- GaHf$_2$In$_4$ (space group P4/mbm, tetragonal): r2SCAN plasma frequency 3.39 eV, rms Fermi velocity 5.08 ×10⁵ m/s, resistivity times mean free path 22.9 ×10⁻¹⁶ Ω m², lowest plasma frequency 2.24 eV, highest plasma frequency 4.95 eV, resistivity times mean free path along best axis 10.9 ×10⁻¹⁶ Ω m²
- Y3RhAu (space group P-1): r2SCAN plasma frequency 2.59 eV, rms Fermi velocity 3.09 ×10⁵ m/s, resistivity times mean free path 24.3 ×10⁻¹⁶ Ω m², lowest plasma frequency 2.24 eV, highest plasma frequency 2.90 eV, resistivity times mean free path along best axis 20.1 ×10⁻¹⁶ Ω m²
- Ba$_3$Pt$_8$Sn (space group R3m, rhombohedral): r2SCAN plasma frequency 3.03 eV, rms Fermi velocity 3.73 ×10⁵ m/s, resistivity times mean free path 22.2 ×10⁻¹⁶ Ω m², lowest plasma frequency 2.58 eV, highest plasma frequency 3.23 eV, resistivity times mean free path along best axis 19.7 ×10⁻¹⁶ Ω m²
- Cs4RbCa3Br12 (space group Im-3m): r2SCAN+rVV10 plasma frequency 0.85 eV, rms Fermi velocity 1.07 ×10⁵ m/s, resistivity times mean free path 77.2 ×10⁻¹⁶ Ω m²
- Ga$_2$Ir$_3$S$_2$ (space group R$\bar{3}$m, rhombohedral): r2SCAN plasma frequency 3.42 eV, rms Fermi velocity 3.78 ×10⁵ m/s, resistivity times mean free path 16.7 ×10⁻¹⁶ Ω m², lowest plasma frequency 3.39 eV, highest plasma frequency 3.43 eV, resistivity times mean free path along best axis 16.2 ×10⁻¹⁶ Ω m²
- AuSn$_2$Y$_2$ (space group C2/m, monoclinic): r2SCAN plasma frequency 2.86 eV, rms Fermi velocity 3.47 ×10⁵ m/s, resistivity times mean free path 23.8 ×10⁻¹⁶ Ω m², lowest plasma frequency 2.46 eV, highest plasma frequency 3.30 eV, resistivity times mean free path along best axis 17.9 ×10⁻¹⁶ Ω m²
- Al$_3$SZr$_5$ (space group P6$_3$/mcm, hexagonal): r2SCAN plasma frequency 2.36 eV, rms Fermi velocity 2.67 ×10⁵ m/s, resistivity times mean free path 25.2 ×10⁻¹⁶ Ω m², lowest plasma frequency 2.16 eV, highest plasma frequency 2.71 eV, resistivity times mean free path along best axis 18.5 ×10⁻¹⁶ Ω m²
- FeGaPd$_6$ (space group P4/mmm, tetragonal): r2SCAN plasma frequency 4.57 eV, rms Fermi velocity 4.18 ×10⁵ m/s, resistivity times mean free path 12.2 ×10⁻¹⁶ Ω m², lowest plasma frequency 4.51 eV, highest plasma frequency 4.59 eV, resistivity times mean free path along best axis 12.0 ×10⁻¹⁶ Ω m²
- Ca3InO (space group Pm-3m): r2SCAN plasma frequency 3.76 eV, rms Fermi velocity 4.46 ×10⁵ m/s, resistivity times mean free path 18.1 ×10⁻¹⁶ Ω m², spin polarisation of current -23 %
- Mn$_4$Sb$_3$ (space group C2/m, monoclinic): r2SCAN plasma frequency 2.39 eV, rms Fermi velocity 3.39 ×10⁵ m/s, resistivity times mean free path 31.9 ×10⁻¹⁶ Ω m², lowest plasma frequency 1.93 eV, highest plasma frequency 2.86 eV, resistivity times mean free path along best axis 24.0 ×10⁻¹⁶ Ω m²
- Rh$_4$Sc$_3$Y (space group R$\bar{3}$m, rhombohedral): r2SCAN plasma frequency 4.72 eV, rms Fermi velocity 6.88 ×10⁵ m/s, resistivity times mean free path 15.7 ×10⁻¹⁶ Ω m², lowest plasma frequency 4.72 eV, highest plasma frequency 4.73 eV, resistivity times mean free path along best axis 15.7 ×10⁻¹⁶ Ω m²
- Am$_5$O$_{12}$Ru$_2$ (space group C2/m, monoclinic): r2SCAN plasma frequency 0.72 eV, rms Fermi velocity 0.75 ×10⁵ m/s, resistivity times mean free path 77.0 ×10⁻¹⁶ Ω m², lowest plasma frequency 0.52 eV, highest plasma frequency 0.84 eV, resistivity times mean free path along best axis 59.9 ×10⁻¹⁶ Ω m²